We ran HSE06 on the point defect N_Ge in germanium (at the measured lattice, charge 0, spin 1/2, about C3v symmetry, nucleus: Ge with 1 N at 2.10 Å and 3 Ge at 2.50 Å, 3.44 Å from the atom with the most spin) (remark: probably depends on the cell's size; sensitive to the k-mesh; rough, as it's sensitive to the k-mesh; the isotropic part lacks core polarization) and found that its ⁷³Ge A-tensor principal component with the smallest absolute value is -3.28 MHz, its principal HFCC A(⁷³Ge), intermediate in magnitude is -3.28 MHz and its ⁷³Ge A-tensor eigenvalue of largest magnitude is -10.7 MHz. We ran HSE06 on the P_Ge–V_Si center in zinc blende SiGe (an ordered alloy, charge -1, spin 1, about C3v symmetry, nucleus: Ge with 3 Si at 2.41 to 2.43 Å, with the most spin, mean of 3 alike) (remark: the ground state is unsure; the isotropic part lacks core polarization) and found that its ⁷³Ge A-tensor principal component with the smallest absolute value is -109 MHz, its principal HFCC A(⁷³Ge), intermediate in magnitude is -109 MHz and its ⁷³Ge A-tensor eigenvalue of largest magnitude is -129 MHz.